Simulation summary

Y10In3Bi3 (P-62m) was studied in r²SCAN, where its DOS at the Fermi level equals 0.42 per eV per atom.